Simulation summary

IrPt (R-3m) was studied in r2SCAN, where its net moment equals 0.00 μB per atom. Within r2SCAN, Mn$_2$PdRhTe$_2$ (P-4m2) is found to have a net moment of 1.51 μB per atom. Hf2PbC (P63/mmc) was studied in r2SCAN, where its net moment equals 0.00 μB per atom. Within r2SCAN+U, Ba$_6$Sr$_4$Mg$_2$Ga$_2$OsTa$_2$W$_3$O$_{30}$ (Immm) is found to have a net moment of 0.00 μB per atom. Within PBEsol, Mg$_3$N (R-3c) is found to have a net moment of 0.00 μB per atom. Within r2SCAN, LiSiBO$_4$ (I-4) is found to have a net moment of 0.00 μB per atom. Within r2SCAN, Zn2WMo2O8 (Cmc21) is found to have a net moment of 0.00 μB per atom. Within HSE06, YTa7O19 (P-6c2) is found to have a net moment of 0.00 μB per atom.